Q: What does DFT (r2SCAN) give for Zr2Ti3Nb2 (C2/m)?
A: The mean Bader basin volume V_Bader of Zr is 18.9 Å3, the mean Bader basin volume V_Bader of Ti is 14.7 Å3 and the mean Bader basin volume V_Bader of Nb is 26.2 Å3.